Simulation summary

clean AlAs(001)-c(4×4)β, reaction P2(g) → P2* (adsorption of a growth species), 1.28 nm² cell by r2SCAN+rVV10 (remark: a bond of the slab itself opens; its k-points omit Γ, so the gap may be too wide) -> highest occupied level of the slab (before adsorption, relative to vacuum) -5.33 eV, lowest unoccupied level of the slab (before adsorption, relative to vacuum) -4.15 eV, highest occupied level of the slab (with the molecule adsorbed, relative to vacuum) -5.41 eV, lowest unoccupied level of the slab (with the molecule adsorbed, relative to vacuum) -4.25 eV
Ge(100)-2×1 with the dangling bond of every dimer atom saturated by one F, etch step (*Ge)GeF3 + H2O(g) → *GeH + GeF3(OH)(g) (H2O breaking the last Ge-Ge back bond; once the site has reacted with 2 F2), 1.28 nm² cell by r2SCAN+rVV10 (remark: its k-points omit Γ, so the gap may be too wide) -> highest occupied level of the slab (before the step, relative to vacuum) -7.50 eV, lowest unoccupied level of the slab (before the step, relative to vacuum) -6.06 eV
Si(110) (rest of the surface covered with H), reaction BH2* + H* → BH* + H2(g) (elimination from an adsorbed fragment; the group's H leaves with the other site's H) at two bonded surface atoms (Ge-BH2 and Ge-H), 1.25 nm² cell by r2SCAN+rVV10 (remark: its k-points omit Γ, so the gap may be too wide) -> highest occupied level of the slab (before the step, relative to vacuum) -5.29 eV, lowest unoccupied level of the slab (before the step, relative to vacuum) -3.41 eV, highest occupied level of the slab (after the step, with any gaseous product gone, relative to vacuum) -5.19 eV, lowest unoccupied level of the slab (after the step, with any gaseous product gone, relative to vacuum) -3.53 eV
(101) surface of α-cristobalite SiO2 with 4.9 Q³ silanols per nm², reaction O-SiMe2Cl* + H2O → O-SiMe2(OH)* + HCl (co-reactant's ligand exchange; following O-H* + SiMe2Cl2 → O-SiMe2Cl* + HCl; the grafted Si is bonded to one O of the surface), 1.63 nm² cell by r2SCAN+rVV10 -> highest occupied level of the slab (before the step, relative to vacuum) -7.80 eV, lowest unoccupied level of the slab (before the step, relative to vacuum) -1.27 eV, change in the cell's outward dipole (at the transition state, from the surface before the step) -0.32 e Å